According to r2SCAN, Sb3Al on top of a-HfO2 (remark: a learned potential made the glass; this method failed a lab check: effective work function on HfO₂) has an EWF of 3.75 eV. At the r2SCAN level, IrNi on top of a-Al2O3 (remark: a learned potential made the glass; this method failed a lab check: effective work function on HfO₂) shows an EWF of 4.56 eV.